MAX-phase Zr2InN by MACE-MPA-0 (machine-learned potential) => mean atomic volume 17.5 Å3/atom
CrAu8 (I4/mmm) by DFT-r2SCAN => enthalpy of formation -0.04 eV per atom
Ba3CaFe2Se9 (P3m1) by DFT (LDA) (remark: not the ground state) => magnetic moment per atom 0.00 μB per atom
KNbO3 (P4mm), -2% [001] uniaxial strain by DFT-PBEsol => strain energy 2.474 meV/atom, uniaxial stress (tension positive) -3.367 GPa
CaAgSiGe2 (I4mm) by MS2 => DOS within ~0.2 eV of EF 0.242 states/eV per atom
CdHgZn2S4 (R3m) by DFT-HSE06 => calculated Eg 1.66 eV
CaAgZnSi2 (I-4m2) by MS2 => calculated Eg 0.00 eV
CsLaS2 (P63/mmc) by DFT-PBEsol => softest optical mode frequency at q = 0 (negative if unstable) 36.61 1/cm
Hg7S2Se2Te3 (R3m) by DFT-PBEsol => polycrystalline shear modulus in the Voigt-Reuss-Hill approximation 13.59 GPa, VRH-averaged elastic modulus E 37.22 GPa, elastic constant C11 70.14 GPa, elastic constant C12 37.55 GPa, elastic constant C13 33.86 GPa, elastic constant C33 78.35 GPa
PbTe2 (Pa-3) by DFT-PBEsol => mass density 6.942 g/cm^3, average nearest-neighbor distance 2.914 angstrom, unit-cell parameter a 7.620 angstrom, mean radius of the first coordination shell around the tellurium site 2.763 angstrom
Rb5AuO2Te (P4/mmm) by PET-OMAD-S (machine-learned potential) => mean atomic volume 33.0 Å3/atom
InGa5As6 (P31m), +1.5% [11-20] uniaxial strain by DFT-HSE06 => average transverse strain -0.322 %
Al3Ga2N4P (Imm2) by DFT-HSE06 => mean atomic volume 12.2 Å3/atom
RhCu3Al4 (P4/mmm) by MACE-MPA-0 (machine-learned potential) => elastic constant C44 81.14 GPa, isotropic Poisson ratio (VRH) 0.358, vL (polycrystal) 5.525 km s⁻¹, transverse acoustic velocity vT in polycrystalline form 2.600 km s⁻¹, Debye temperature (elastic) 368.5 K
RbRhS2 (P-3m1) by DFT-PBEsol => Debye temperature (elastic) 327.4 K
Ga5N4As (Imm2) by DFT-HSE06 => enthalpy of formation -0.33 eV per atom
CuInSnTe3Se (P1) by DFT-PBEsol => mean atomic volume 30.2 Å3/atom
MgPt2Al (I4/mmm) by DFT-PBEsol => elastic constant C13 146.8 GPa, elastic constant C33 220.8 GPa, elastic constant C44 91.52 GPa, direction-averaged Drude plasma frequency 7.033 eV, unscreened plasma energy in the basal plane 5.647 eV, free-carrier plasma energy in the c direction 9.198 eV
W4Pt (R-3m) by DFT-r2SCAN => DOS within ~0.2 eV of EF 0.887 states/eV per atom, direction-averaged Drude plasma frequency 4.643 eV, unscreened plasma energy in the basal plane 4.156 eV, free-carrier plasma energy in the c direction 5.489 eV, orientationally averaged ρλ figure of merit 10.62 10⁻¹⁶ Ω m², ρλ perpendicular to the c-axis 13.29 10⁻¹⁶ Ω m²
TaCo5 (Cmmm) by DFT-PBEsol => DOS within ~0.2 eV of EF 1.050 states/eV per atom, spin polarisation of the electronic states near the Fermi level -41.64 %, polycrystalline shear modulus in the Voigt-Reuss-Hill approximation 116.6 GPa, VRH-averaged elastic modulus E 302.4 GPa, maximum spin magnetic moment on a single atom 1.231 μ_B, isotropic Poisson ratio (VRH) 0.296
ZnHgS2 (Pmn21), -0.75% biaxial strain in the (001) plane by PET-OMAD-S (machine-learned potential) => mean atomic volume 23.1 Å3/atom
CaMg2P2O8 (P-3) by DFT-PBEsol => elastic constant C33 125.7 GPa, elastic constant C44 26.52 GPa, isotropic Poisson ratio (VRH) 0.343, vL (polycrystal) 6.933 km s⁻¹, transverse acoustic velocity vT in polycrystalline form 3.389 km s⁻¹, Debye temperature (elastic) 477.0 K
ZrRhAl5 (P4/mmm) by DFT-PBEsol => calculated Eg 0.00 eV
Cs2YAgBr6 (Fm-3m) by DFT-r2SCAN => enthalpy of formation -1.95 eV per atom